First-principles data

PBEsol run on (100) SrMgPt2Sn surface in I-4m2, 8.7 Å film finished: density of states within about 0.2 eV of the Fermi level = 0.510 states/eV per atom
PBEsol run on (010) VRh5 surface in Cmmm, 11.2 Å film finished: density of states within about 0.2 eV of the Fermi level = 1.026 states/eV per atom
PBEsol run on (11-20) Nb4AlGeC2 surface in P-6m2, 6.3 Å film (remark: doubtful) finished: density of states within about 0.2 eV of the Fermi level = 0.621 states/eV per atom
PBEsol run on TaMoSi, slab cut parallel to the (010) plane, about 12 Å thick ({100} on the underlying tetragonal axes), with Nb for the outermost Ta finished: density of states within about 0.2 eV of the Fermi level = 0.846 states/eV per atom
rVV10 run on PuI3 in Cmcm, freestanding sheet, 2 layers (remark: doubtful) finished: density of states within about 0.2 eV of the Fermi level = 1.373 states/eV per atom, spin polarisation near the Fermi level = 100 %
HSE06 run on Hf2S in P-3m1 finished: density of states within about 0.2 eV of the Fermi level = 0.206 states/eV per atom, mean Fermi velocity = 6.594 10⁵ m/s
PBEsol run on BaAu2SnSb in I-4m2 finished: density of states within about 0.2 eV of the Fermi level = 0.361 states/eV per atom, shear modulus (Hill average) = 20.47 GPa, Young's modulus (Hill average) = 55.91 GPa, elastic constant C11 = 95.90 GPa, elastic constant C12 = 51.93 GPa, elastic constant C13 = 62.10 GPa
SOGGA run on Y6C2NTe3 in C2/m, (010) surface, 11.3 Å film finished: density of states within about 0.2 eV of the Fermi level = 0.387 states/eV per atom
PBEsol run on (0001) TiW3 surface in R-3m, 3.7 Å film (remark: doubtful) finished: density of states within about 0.2 eV of the Fermi level = 0.935 states/eV per atom
HSE06 run on Sc2RhPd in P4/mmm finished: density of states within about 0.2 eV of the Fermi level = 0.400 states/eV per atom, mean Fermi velocity = 6.270 10⁵ m/s
HISS run on (101) Y5Sc4Rh4 surface in I4/m, 11.8 Å film finished: density of states within about 0.2 eV of the Fermi level = 0.549 states/eV per atom
WC run on γ-ZrH in P42/mmc finished: density of states within about 0.2 eV of the Fermi level = 0.546 states/eV per atom
EV93 run on CaYAgAl in F-43m, (110) surface, 7.7 Å film finished: density of states within about 0.2 eV of the Fermi level = 0.735 states/eV per atom
HSE06 run on AuIn2 in Fm-3m, (311) surface, 9.9 Å film finished: density of states within about 0.2 eV of the Fermi level = 0.383 states/eV per atom
HSE06 run on (110) La2Rh2Ga surface in Cmce, 10.1 Å film finished: density of states within about 0.2 eV of the Fermi level = 0.699 states/eV per atom
PBEsol run on YAg2In, slab cut parallel to the (110) plane, about 10 Å thick, with Cd for the outermost Ag finished: density of states within about 0.2 eV of the Fermi level = 0.429 states/eV per atom
r2SCAN run on Heusler ScPd2Al in Fm-3m, (110) surface, 6.7 Å film finished: density of states within about 0.2 eV of the Fermi level = 0.637 states/eV per atom
r2SCAN run on (001) ZrPdIn2 surface in Cmcm, 3.5 Å film finished: density of states within about 0.2 eV of the Fermi level = 1.504 states/eV per atom
HSE06 run on VPdAu in I4mm, (110) surface, 9.7 Å film finished: density of states within about 0.2 eV of the Fermi level = 0.641 states/eV per atom
LDA run on Pt2Cu, (0001) film, about 13 Å thick, with Pd for the outermost Pt finished: density of states within about 0.2 eV of the Fermi level = 0.969 states/eV per atom
r2SCAN run on Zr3O, slab cut parallel to the (10-10) plane, about 8 Å thick, with S for the outermost O finished: density of states within about 0.2 eV of the Fermi level = 0.578 states/eV per atom
optB88-vdW run on (100) BaAu surface in Pnma, 16.5 Å film finished: density of states within about 0.2 eV of the Fermi level = 0.710 states/eV per atom
vdW-DF3-opt2 run on (110) BaSr4Ca surface in P4/mmm, 13.3 Å film (remark: doubtful: the cells may differ in a second way, such as a distortion that only some of them made, so their differences needn't come from the stated change) finished: density of states within about 0.2 eV of the Fermi level = 1.374 states/eV per atom
PBEsol run on CoCu2Al4 in C2/m finished: density of states within about 0.2 eV of the Fermi level = 0.506 states/eV per atom